First-principles data

the study of a defect (r2SCAN+rVV10, against HSE06's band edges, with one trapped carrier's self-interaction removed) predicts that lithium substituting for magnesium in tetragonal Mg₂CdZn₂Te₅ (I4̄m2) has a dopant's formation energy in mid-gap of 0.02 eV.